{"formula": "HfTiV3Mo2", "sg": "C2/m", "xc": "r²SCAN+SOC", "remark": "doubtful: it includes the strain energy of another functional's geometry", "energy of mixing ΔE_mix (reference states: Ti₂V₃Mo₂ and Hf₂V₃Mo₂, both in space group R-3m) [meV per atom]": 3.238}